First-principles data

Q: What does Meep, on r2SCAN with the gap of HSE06 give for ternary skutterudite Ge3Ir2Se3 in R-3?
A: The wire-grid extinction ratio at 365 nm is 37.6 dB and the wire-grid transmittance at 365 nm is 51 %.

Q: What does Meep, on r2SCAN give for cubic Sc3Os4Sn in Im-3m, No. 229 (gap: HSE06, wavelength: 365, period: 100, width: 30, height: 150)?
A: The wire-grid extinction ratio at 365 nm is 57.9 dB and the wire-grid transmittance at 365 nm is 58 %.

Q: What does Meep, on r2SCAN with the gap of HSE06 give for hexagonal ScNb3O6 in P6_322, No. 182?
A: The wire-grid extinction ratio at 365 nm is 21.0 dB and the wire-grid transmittance at 365 nm is 70 %.

Q: What does Meep, on r2SCAN with the gap of HSE06 give for cubic Ag3Ge5P6 in I-43m, No. 217?
A: The wire-grid extinction ratio at 365 nm is 52.9 dB and the wire-grid transmittance at 365 nm is 55 %.

Task: estimate the Meep, on r2SCAN with the gap of HSE06 result for triclinic Li7Nb8O24 in P1, No. 1.
Answer: wire-grid extinction ratio at 365 nm 1.3 dB and wire-grid transmittance at 365 nm 93 %

Task: estimate the Meep, on r2SCAN with the gap of HSE06 result for AgGaSi2As4 in I-4.
Answer: wire-grid extinction ratio at 365 nm 36.1 dB and wire-grid transmittance at 365 nm 62 %

Task: estimate the Meep, on r2SCAN result for orthorhombic MgZnSi in Cmmm, No. 65.
Answer: wire-grid extinction ratio at 365 nm 33.9 dB and wire-grid transmittance at 365 nm 70 %

Q: What does Meep, on r2SCAN with the gap of HSE06 give for cubic Ba4Pd3Si16As4 in P-43n, No. 218?
A: The wire-grid extinction ratio at 365 nm is 37.5 dB and the wire-grid transmittance at 365 nm is 63 %.

Task: estimate the Meep, on r2SCAN with the gap of HSE06 result for cubic ThPdSn in F-43m, No. 216.
Answer: wire-grid extinction ratio at 365 nm 30.6 dB and wire-grid transmittance at 365 nm 65 %

Q: What does Meep, on PBEsol with the gap of HSE06 give for half-Heusler ZrPtSn (gap: HSE06, wavelength: 365, period: 100, width: 30, height: 150)?
A: The wire-grid extinction ratio at 365 nm is 46.0 dB and the wire-grid transmittance at 365 nm is 61 %.

Task: estimate the Meep, on r2SCAN result for SrFe2Al4Si2 in P4/mmm.
Answer: wire-grid extinction ratio at 365 nm 29.3 dB and wire-grid transmittance at 365 nm 65 %

Q: What does Meep, on r2SCAN+U with the gap of HSE06 give for Nb2VO4 in Pnnm?
A: The wire-grid extinction ratio at 365 nm is 20.1 dB and the wire-grid transmittance at 365 nm is 70 %.

Task: estimate the Meep, on r2SCAN result for TaGeAs in P4/nmm.
Answer: wire-grid extinction ratio at 365 nm 55.6 dB and wire-grid transmittance at 365 nm 58 %

Task: estimate the Meep, on r2SCAN with the gap of HSE06 result for orthorhombic Sr8Zr2Ta19Fe14Co2Ir5Ge5Sb16S8 in Imm2, No. 44 (gap: HSE06, wavelength: 365, period: 100, width: 30, height: 150).
Answer: wire-grid extinction ratio at 365 nm 43.6 dB and wire-grid transmittance at 365 nm 62 %

Task: estimate the Meep, on r2SCAN with the gap of HSE06 result for tetragonal Ta2NbVIr4Ge4 in I-42m, No. 121.
Answer: wire-grid extinction ratio at 365 nm 58.4 dB and wire-grid transmittance at 365 nm 57 %

Task: estimate the Meep, on r2SCAN with the gap of HSE06 result for tetragonal HfTaCo2SnBi in P-4m2, No. 115.
Answer: wire-grid extinction ratio at 365 nm 42.8 dB and wire-grid transmittance at 365 nm 62 %